Calculated properties

formula, space group, system, method, remark, density of states within about 0.4 eV of the Fermi energy [states/eV per atom]
Nb2Pt3S8Se2, "P-3m1, No. 164", "neutral V_Pt (next to 6 Se), 45-atom cell", rVV10, "doubtful: the cells may differ in a second way, such as a distortion that only some of them made, so their differences needn't come from the stated change", 0.378